Computed values

In experiments on InS (β, orthorhombic), the smallest direct gap is 2.58 eV.
Q: What does rev-vdW-DF2 give for InS in P-3m1, trigonal?
A: The calculated minimum direct energy gap is 0.458 eV.

Task: estimate the GGA-PBEsol result for LaSH in P-6m2, hexagonal.
Answer: calculated minimum direct energy gap 2.283 eV

Task: estimate the DD-RSH-CAM result for CsTaCl6 in C2/m, monoclinic.
Answer: calculated minimum direct energy gap 6.049 eV

Task: estimate the HSE result for PtSn4S8Se2 in P3m1, trigonal.
Answer: calculated minimum direct energy gap 1.951 eV

Task: estimate the r2SCAN0 result for vacancy-ordered double perovskite Rb2TeBr6 in Fm-3m.
Answer: calculated minimum direct energy gap 3.739 eV

Task: estimate the rev-vdW-DF2 result for HfTiSn2S8 in P3m1, trigonal.
Answer: calculated minimum direct energy gap 0.558 eV

Q: What does DD-r2SCANH give for C28H16N2 in C2/c, monoclinic (+3.6% shear deformation between [010] and [001]) (remark: doubtful: the k-mesh, or the interpolation on it, may be too coarse)?
A: The calculated minimum direct energy gap is 2.796 eV.

Task: estimate the HSE result for AgAl3In2Se8 in P-4, tetragonal.
Answer: calculated minimum direct energy gap 1.982 eV and optical transition energy (median) 6.416 eV